Simulation summary

Task: estimate the LAK on r2SCAN geometries result for an O atom (bonded to 2 In and 2 Zn at 1.96 to 2.24 Å) in amorphous InGaZnO4 of low density (4.75 g/cm³) (defect-free, quenched sample 7) (remark: such values missed their lab check; a learned potential made the glass).
Answer: ¹⁷O quadrupolar coupling constant C_Q 1.64 MHz